{"compound": "(100)-oriented P1 Se3 Sn4 surface", "space_group": "I4/mmm, #139", "system": "d_slab = 8.7 Å", "method": "HSE06", "theoretical energy gap [eV]": 0.00}
{"compound": "(001)-oriented Al2 Co1 Ru2 surface", "space_group": "I4/mmm, #139", "system": "d_slab = 14.0 Å", "method": "LDA", "net magnetization [μB/atom]": 0.48}
{"compound": "B2 Ir5 Sc2 V1", "space_group": "P4/mbm, #127", "system": "Mn substitutional on Ir (4-fold site), 1 out of 20", "method": "r2SCAN", "remark": "doubtful", "total spin magnetic moment of the cell [μB]": 5.656}
{"compound": "(010)-oriented Co5 Ga1 Mn6 surface", "space_group": "Cmmm, #65", "system": "d_slab = 6.0 Å", "method": "r2SCAN", "work function φ [eV]": 4.30}
{"compound": "uranium sesquinitride (U2N3)", "space_group": "P-3m1, #164", "method": "PBEsol+SOC", "density of states within about 0.2 eV of the Fermi energy [states/eV per atom]": 1.354, "maximum spin magnetic moment on a single atom [μB]": 1.189, "highest atom-resolved orbital moment mL in absolute value [μB]": 1.212}
{"compound": "TiAgAl2", "space_group": "I-4m2", "system": "(100) surface, 9.7 Å film", "method": "HSE06", "density of states within about 0.2 eV of the Fermi energy [states/eV per atom]": 0.640}
{"compound": "C7 Ta5 Ti2", "space_group": "R-3m, #166", "system": "Sc substitutional on Ti, Sc doping level: 25%", "method": "r2SCAN", "density of states within about 0.4 eV of the Fermi energy [states/eV per atom]": 0.269}
{"compound": "Ti3Au5", "space_group": "P4/mmm", "system": "(110) surface, 9.6 Å film", "method": "PBEsol", "theoretical energy gap [eV]": 0.00}
{"compound": "(10-10)-oriented Au3 Cu1 In2 Sn6 surface", "space_group": "P-3m1, #164", "system": "d_slab = 3.8 Å", "method": "r2SCAN", "work function φ [eV]": 4.35}
{"compound": "Ga1 In4 Sc5", "space_group": "P4/mmm, #123", "method": "MS1", "remark": "doubtful: it includes the strain energy of another functional's geometry", "enthalpy of formation [eV atom⁻¹]": -0.55}
{"compound": "Ag7 Au1 Cu2 Mn1", "space_group": "Cm, #8", "method": "HSE06", "density of states within about 0.4 eV of the Fermi energy [states/eV per atom]": 0.236, "spin polarization near EF [%]": -6.05, "maximum spin magnetic moment on a single atom [μB]": 4.530}
{"compound": "TaNiSi", "space_group": "P-62m", "method": "HISS", "theoretical energy gap [eV]": 0.00}